gas-phase dissociation HfCpBr⁺ → HfCp + Br⁺ by ωB97M-V//ωB97X-D3(BJ) (remark: not checked against measurements) → dissociation energy at 0 K 9.93 eV
gas-phase dissociation Sn(OtBu)3⁻ → Sn(OtBu)2⁻ + OtBu by ωB97M-V//ωB97X-D3(BJ) (remark: not checked against measurements) → dissociation energy at 0 K 3.79 eV
unimolecular decomposition of the free GeF3I cation to I + GeF3⁺ by ωB97M-V//ωB97X-D3(BJ) (remark: not checked against measurements) → dissociation energy at 0 K 2.16 eV
gas-phase dissociation Si(vinyl)F2⁻ → Si(vinyl)F⁻ + F by ωB97M-V//ωB97X-D3(BJ) (remark: not checked against measurements) → dissociation energy at 0 K 6.12 eV
OCH3 loss from the weakly bound gas-phase complex CF3OCH3⁻ to give CF3⁻, parent molecule: methyl trifluoromethyl ether by ωB97M-V//ωB97X-D3(BJ) (remark: not checked against measurements) → dissociation energy at 0 K 3.10 eV
gas-phase dissociation CH3CCl3⁻ (in loosely held pieces) → CCl3 + CH3⁻, parent molecule: 1,1,1-trichloroethane by ωB97M-V//ωB97X-D3(BJ) (remark: not checked against measurements) → dissociation energy at 0 K 4.46 eV
dissociation of SiOBr⁻ into SiO⁻ and Br in the gas phase by ωB97M-V//ωB97X-D3(BJ) (remark: not checked against measurements) → dissociation energy at 0 K 4.37 eV
gas-phase dissociation Ni(CO)(N2)⁻ → Ni(N2)⁻ (as loosely held pieces) + CO by ωB97M-V//ωB97X-D3(BJ) (remark: not checked against measurements; unsure, as CCSD(T) disagrees; the double hybrid and the other functionals disagree) → dissociation energy at 0 K 1.49 eV